Computed values

crystal; space group; case; functional; remark; result
SiFBr₂I → SiFBrI + Br (gas phase); -; -; r2SCAN-D4//ωB97X-D3(BJ); not checked against measurements; bond dissociation energy (BDE) at 0 K 3.77 eV
one Rh atom on free-standing graphene with a six-atom hole (one ring) whose 6 rim atoms are replaced by O; -; -; HSE06+rVV10 on r2SCAN+rVV10 geometries; the same calculation in r2SCAN+rVV10 missed its lab check; "binding energy at the most stable site, relative to the free atom (positive = bound) 1.65 eV; energy at the top of the pass-through barrier, relative to the atom far from the sheet -0.10 eV; energy of the lowest-energy site referenced to the adatom on the pristine sheet -0.38 eV; transition-state energy of through-layer migration, adatom on the pristine layer as reference 1.17 eV"
underdense amorphous InGaZnO₄ of density 5.24 g/cm³; -; "H atom (neighbours Ga at 1.59 Å (which has 3 O), Zn at 1.98 Å (3 O); nearest O at 2.82 and 2.84 Å) at an O vacancy holding one H (charge +1; as H on metal; the missing O was bonded to 2 Ga and 1 Zn; nearest metals Ga at 1.8 Å, Zn at 2.0 Å, Ga at 2.7 Å, Zn at 3.1 Å and Zn at 3.6 Å)"; r2SCAN; "such values missed their lab check, which had only other elements; a learned potential made the glass"; "NQCC C_Q for ²H 0.071 MHz; EFG tensor asymmetry 0.18"
reaction of [VOF₂(H₂O)₃]⁺ with HF in water to give [VOF₂(HF)(H₂O)₂]⁺ and H₂O; -; -; ωB97M-V/C-PCM//B3LYP-D4 with no outer waters; not checked against measurements, and ωB97M-V/SMD's mean absolute error on binding constants is 8.1 log units; logarithm of the equilibrium constant (log_10 K) at 25 °C -4.4
Si₃₆O₇₅H₆ model of amorphous SiO₂ with a 1:6 OH-to-Si ratio; -; one CO2 molecule, diffusion bottleneck of a single cell, in an Si10O10 ring, centered 2.44 Å from the closest atom of the guest-free glass, closest contact d(C–O) = 2.59 Å; PBE0-D3(BJ) on r2SCAN+rVV10 geometries; "not checked against measurements; the glass is a bond-switching model"; "permeation barrier (highest point on the lowest-barrier path through the glass, relative to the free gas) 0.35 eV; migration energy Em (deepest site to the peak of the lowest-barrier path across the glass) 0.81 eV"
hydroxylated m-ZrO₂(1̄11) with 4.5 bridging OH/nm²; -; "reaction O-[C3H9Si]* + Zr(NMe2)4 → O-Zr(NMe2)3* + [C3H9Si]NMe2 (Zr(NMe2)4 = tetrakis(dimethylamido)zirconium) at a full inhibitor layer of (dimethylamino)trimethylsilane (bound by SiMe3(NMe2) + H* → SiC3H9* + C2H7N; 3.0 per nm²), less one molecule per cell,, 1.33 nm² surface unit cell"; r2SCAN+rVV10; not checked against measurements; "reaction energy before product desorption, relative to the separated reactants -0.35 eV; ΔE, separated reactants → separated products -0.47 eV"
the gas-phase dissociative ionization e⁻ + BHCl → BCl + H⁺ + 2 e⁻; -; -; r2SCAN-D4//ωB97X-D3(BJ); not checked against measurements; thermochemical reaction threshold ΔE(0 K) 16.61 eV
N in place of one Si atom 4.2 Å below the Si-terminated MnP-type RhSi(011) surface; -; axes b < a < c, N relaxes off the site; rev-vdW-DF2; -; "height of the nitrogen atom over the uppermost atoms of the pristine surface -4.23 angstrom; distance of N from the ideal lattice position 0.88 angstrom; closest nitrogen–silicon contact distance 1.88 angstrom; closest nitrogen–rhodium contact distance 2.27 angstrom; Bader charge on N -1.50 e; largest shift in a host atom's position 0.24 angstrom"
O vacancy with added F near the amorphous SiO₂/amorphous InGaZnO₄ interface; -; d_int = 3.3 Å (in a-InGaZnO₄, from interface #1); HSE06; "one site in one model; includes a wider rearrangement of the stack; a lower structure may be missing; not checked against measurements"; "F binding energy relative to interstitial F 5.1 Å into a-InGaZnO₄, positive if bound, EF at the VBM of a-InGaZnO₄ -1.58 eV; E_bind (> 0 if bound) relative to interstitial F 5.1 Å into amorphous InGaZnO₄, EF at mid-gap (a-InGaZnO₄) 1.04 eV; fluorine binding energy with respect to interstitial F 5.1 Å into amorphous InGaZnO₄ (positive = bound), Fermi level at the conduction-band minimum of amorphous InGaZnO₄ 1.45 eV"
A15 Mo₃Al; -; -; RPBE//rev-vdW-DF2; -; heat of formation at 298 K from harmonic phonons -0.232 eV/atom
a-Al₂O₃ slab with 7.2 surface OH per nm²; -; "reaction O-H* + MoO2Cl2 → O-MoO2Cl* + HCl at a full inhibitor layer of CF3C2H4SH (bound by CF3C2H4SH + OH* → C3H4SF3* + H2O; 2.7 per nm²), less one molecule per cell,, supercell area 1.11 nm², p_gas = 10 Pa"; transition-state theory on r2SCAN+rVV10; "not checked against measurements; from a constrained structure, not a true saddle; one patch of a glass that a learned potential made; the slab has a lower form; with estimated vibrations"; "log10 of net reaction events per site per second at 250 °C, disregarding competing reactions 0.5; log10 of net reaction events per site per second at 400 °C, disregarding competing reactions 0.4; log10 of net reaction events per site per second at 550 °C, disregarding competing reactions 0.3"
OH-terminated wz-CoO(0001), 5.7 bridge-bonded OH per nm², a model for cobalt's native oxide; -; reaction MoOF4 → MoOF3* + F*, supercell area 1.40 nm², p_gas = 10 Pa; transition-state theory on HSE06-D3(BJ)//r2SCAN+rVV10; "r2SCAN+rVV10 missed its lab check on sticking probabilities; a higher saddle may lie on the way; other bonds change too"; log10(k_−1/s⁻¹) for the reverse step at 250 °C 8.6
amorphous 5:1:3 indium-gallium-zinc oxide; -; Zn atom (bonded to 4 O at 1.91 to 2.04 Å), pristine, quenched model 4; r2SCAN with semicore states; "such values missed their lab check; a learned potential made the glass"; ⁶⁷Zn quadrupolar coupling constant C_Q -20.2 MHz
TiN (100) surface, bare before adsorption, with 11.2 × 10¹⁴ F atoms/cm² adsorbed; -; surface unit cell of 0.71 nm²; r2SCAN+rVV10; "from a provisional projection; the slab may be too thin"; "mean ICOHP in the starting surface of the titanium–nitrogen back bonds that remain intact, surface Ti subsequently bonded to 1 added F -3.52 eV; mean ICOHP per intact Ti–N back bond in the modified surface, surface Ti carrying 1 added F -2.91 eV"
Si(111) surface with each topmost Si atom capped by one CH₃; -; "surface Si atom (bonded to C and 3 Si; 1.9 Å below the surface's top heavy atom; one of 9 alike)"; r2SCAN+rVV10; -; "silicon–carbon bond length 1.91 angstrom; minimum bond distance r_min(Si–Si) 2.35 angstrom; longest Si–Si bond length 2.36 angstrom"
zinc-blende AlP; F-43m; vacancy on P's site, charge +1, no free-carrier scattering, 1e20 defects/cm³, 300 K, relaxation-time approximation; HSE06 (partly with r2SCAN force constants) + T-matrix and Boltzmann transport; "the same calculation in r2SCAN missed its lab check on dopants that give free carriers; the defect's scattering is probably a little low; a lower structure may have been missed; this charge state may not be the stable one; rough, as an atom is too loosely held to be harmonic"; "50% accumulation frequency of the lattice thermal conductivity 3.3 THz; cutoff phonon mean free path for 50% accumulation of κ_lat 39 nm"
rhombohedral germanium telluride; -; Mn on the Ge site; r2SCAN+rVV10; -; Bader charge on Mn for defect charge state q = 0 0.98 e
quartz (silica); P3₂21; Mg on the Si site, N↑ − N↓ equivalent to 1 μB at q = -1 and 0 μB at q = -2; DD-r2SCAN; such values missed their lab check; "lattice relaxation energy in charge state -1, starting from the relaxed structure of charge state -2 1.53 eV; Huang–Rhys factor in charge state -1, starting from the geometry of charge state -2 33; effective phonon energy ħΩ in charge state -1, along the -1/-2 configuration coordinate 39 meV; lattice relaxation energy in charge state -2, starting from the relaxed structure of charge state -1 1.70 eV; Huang–Rhys factor in charge state -2, starting from the geometry of charge state -1 31; effective phonon energy ħΩ in charge state -2, along the -1/-2 configuration coordinate 48 meV"
product-side complex on the gas-phase ligand-exchange pathway from RhCl(PF₃)₂ + Zn(C₂H₅)₂ to Rh(C₂H₅)(PF₃)₂ + Zn(C₂H₅)Cl; -; spin multiplicity 1; ωB97X-D3(BJ); -; "separation of the zinc and chlorine atoms between which the reaction forms a bond 2.31 angstrom; MBO(Zn–Cl) for the bond formed during the reaction 0.61"
molybdenite (molybdenum disulfide); P6₃/mmc; Cl on the S site; HSE06; this method missed its lab check; highest thermodynamically stable charge state 1 e
sinoite (disilicon dinitride oxide); -; pair made of the H interstitial and P on the Si site, charge -1, spin 1/2, about C1 symmetry, nucleus: Si with 1 O at 1.62 Å and 3 N at 1.72 to 1.73 Å, 2.74 Å from the atom with the most spin; PBEsol on HSE06 geometries; "this charge is never the stable one; the isotropic part lacks core polarization"; "²⁹Si a_iso -12.0 MHz; anisotropic part b of the silicon-29 hyperfine interaction (where A∥ = a + 2b) -0.96 MHz"
isolated Ru⁰–Pb⁰ atom pair; -; state: lowest found, energy reference: free atoms; scalar-relativistic MP2; "not checked against measurements; lacks spin-orbit coupling, which matters here; less sure, as one determinant describes the pair poorly"; potential energy of interaction with the atoms 1.5 Å apart 32.75 eV
TiSi₂ (titanium disilicide); Fddd; freestanding (001) thin film (t = 1.7 nm), axes a, b, c in increasing length, film of 8 atomic layers with an ordered F adsorbate layer of 5.1 atoms per nm² on top, conduction along [100] at 300 K; PBEsol on rescaled r2SCAN geometries; not checked against measurements; "width-normalised ballistic conductance for a chemical potential shift of -0.2 eV 12.0 G₀/nm; width-normalised ballistic conductance for a chemical potential shift of -0.1 eV 10.8 G₀/nm; width-normalised ballistic conductance for a chemical potential shift of +0.1 eV 9.88 G₀/nm; width-normalised ballistic conductance for a chemical potential shift of +0.2 eV 10.4 G₀/nm"
IrH(CO)₃* → Ir(CO)₃* + H* on Al/Ir-terminated IrAl(110); -; -; rev-vdW-DF2; -; "Ir-H bond length in the transition state (breaking bond) 2.36 angstrom; magnitude of the imaginary vibrational wavenumber at the saddle point, slab kept rigid 329 cm⁻¹; net charge on the adsorbate at the saddle point (Bader partitioning) -0.97 e; change in forward activation energy on including zero-point energy -0.02 eV"
aqueous [MoO2(C2H2O4)(C2O4)(OH)]⁻; -; "octahedral, singlet, ligand bound by 3 carboxyl O, protonated at carboxyl O ×2; ligand, in any protonation state: oxalate"; ωB97M-V/SMD//B3LYP-D4 with 12 explicit outer waters; -; net IAO charge on the outer-sphere waters -0.06 e
gaseous AlH3; -; name: aluminium trihydride; CCSD(T)//ωB97X-D3(BJ); -; "ionisation energy (vertical) 11.44 eV; first adiabatic ionization energy 10.46 eV"
out-diffusion of fluorine at the stepped (321) surface of molybdenum; -; fluorine at 1.8 atoms/nm², resurfacing from the most favorable site at most 2.15 Å deep to the most favorable surface site; r2SCAN+rVV10 + harmonic transition-state theory on rescaled rev-vdW-DF2 geometries and vibrations; "not checked against measurements; a host atom moved far off its site"; "base-10 logarithm of the rate constant in s⁻¹ at 200 °C 9.1; base-10 logarithm of the rate constant in s⁻¹ at 300 °C 9.7; base-10 logarithm of the rate constant in s⁻¹ at 400 °C 10.1"
the gas-phase dissociative ionization e⁻ + InH2(NEt2) → InH(NEt2) + H⁺ + 2 e⁻; -; -; r2SCAN-D4//ωB97X-D3(BJ); not checked against measurements; thermochemical reaction threshold ΔE(0 K) 16.49 eV
amorphous HfO2 with 6.7 OH per nm²; -; "reaction O-H* + HfCpCl3 → O-Hf(C5H5)Cl2* + HCl (HfCpCl3 = trichloro(cyclopentadienyl)hafnium) at a full inhibitor layer of bis(dimethylamino)dimethylsilane (bound by SiMe2(NMe2)2 + H* → SiC4H12N* + C2H7N; 1.7 per nm²), 1.19 nm² cell, gas at 10 Pa"; transition-state theory on HSE06-D3(BJ)//r2SCAN+rVV10; "not checked against measurements; from a constrained structure, not a true saddle; one patch of a glass that a learned potential made; with estimated vibrations"; "Arrhenius activation energy for reaction from the adsorbed state (250 °C) 0.13 eV; common logarithm of the forward reaction rate coefficient (per second, from the adsorbed state) at 250 °C 9.8; log10 of the reactive sticking coefficient at 250 °C -9.7"
B2 PdAl; -; -; r2SCAN; not checked against measurements; (ħω_p)² 68.7 eV²
gaseous MoCl2(NMe2)⁺; -; triplet, cation of: dichloro(dimethylamido)molybdenum; ωB97X-D3(BJ); -; "Hirshfeld atomic charge of Mo 0.79 e; Hirshfeld (stockholder) charge of each Cl atom -0.06 e; Hirshfeld group charge q(NMe₂) 0.33 e; Hirshfeld spin population on the Mo atom 1.91; Hirshfeld atomic spin population of each Cl 0.10; Hirshfeld spin population on the dimethylamido ligand -0.12"
amorphous 1:2:1 indium-gallium-zinc oxide; -; O atom (bonded to 2 Ga and 1 Zn at 1.81 to 2.00 Å), pristine, quenched model 1; r2SCAN with semicore states; "such values missed their lab check; a learned potential made the glass"; C_Q (e²qQ/h) of ¹⁷O 6.03 MHz